Calculated properties

Be3GeTe5 [P1] / DFT-HSE06 / calculated energy band gap 1.14 eV
Bi4FeGa3O12 [R3c] / r2SCAN+U / calculated energy band gap 2.65 eV